Computed values

InGaZnO4 in the amorphous phase, O atom (bonded to 4 Zn; 2.74 Å from the defect) at an O vacancy holding one H (charge -1; as H on metal; the missing O was bonded to 3 In and 1 Zn; nearest metals In at 2.1 Å, In at 2.1 Å, In at 2.4 Å, Zn at 2.4 Å and Zn at 3.0 Å) by r2SCAN (remark: not checked against measurements; a learned potential made the glass; it may ionize in a larger cell; metals trap two of the electrons, and in HSE06 such forms are almost never as stable as charge +1; without the cell's charged background, about 0.2 eV higher per unit of positive charge; with the core hole its sign may differ) -> initial-state O 1s binding-energy shift (relative to its element's mean in the defect-free film) 0.07 eV, initial-state O 1s binding-energy shift (relative to the same atom without the defect) 0.07 eV